Calculated properties

crystal  space group  case  functional  remark  result
Ti6CN2  P42/mnm  (001) surface, 9.1 Å film  r2SCAN+D3(BJ)-ATM  -  surface energy σ 3.16 J m-2
Y5Sn3  P63/mcm  Sb substituting for Sn, 1 in 12  r²SCAN  -  unit-cell edge length a 8.959 Å; cell parameter along the c axis 6.572 Å; ⟨d⟩ from the doped site to its 11 NNs 3.373 Å; change in cell volume per atom -0.281 %
Mg4Pt2Ga3  C2/m  -  MACE-MPA-0 (machine-learned potential)  -  Voigt–Reuss–Hill shear modulus 28.69 GPa; polycrystalline Young's modulus (Hill) 75.88 GPa; Voigt-Reuss-Hill Poisson ratio ν_VRH 0.322; polycrystalline longitudinal elastic wave velocity v_l 3.939 km/s; polycrystalline shear wave velocity 2.017 km/s; Θ_D (elastic) 255.6 K
Mn₂GeI₆  P3̄1m  sheet, 2-layer  r²SCAN  not the ground state  VBM depth below vacuum 5.96 eV
Pt₅Pd₂Zn  Pbam  Fe substituting for Pd, on 1 of 8 sublattice sites  r²SCAN  -  substitutional energy -0.86 eV
GeBrAt  P3m1  neutral missing Ge atom, relative to the pure elements, supercell of 27 atoms  DFT-LDA  doubtful  E_form 1.67 eV
CeRh₂Ge₂(1 0 0) surface  I4/mmm  slab thickness = 6.2 Å  LDA+SOC  doubtful: it includes the strain energy of another functional's geometry  surface energy σ 1.89 J m-2
NaFeO₆I  P312  -  PBEsol+U  -  largest atomic spin magnetic moment 3.479 μB
calcium diselenite(0 0 1) surface  C2/c  slab thickness = 8.0 Å  r2SCAN+D3(BJ)  -  VBM depth below vacuum 6.61 eV
Zn₅Se₃Te₂(112̄0) surface  R3m  slab thickness = 4.1 Å  r²SCAN  -  VBM depth below vacuum 5.85 eV
Ti₈Al₂C₃N₃  P3m1  O substituting for N (site 2 of 3), dopant: O, 11.1%  HISS  -  N(E) within ~0.4 eV of E_F 0.292 states/eV per atom
Ni₄CoAu₂In₃  Pm  -  optB88-vdW  -  total magnetic moment per atom 0.19 μB per atom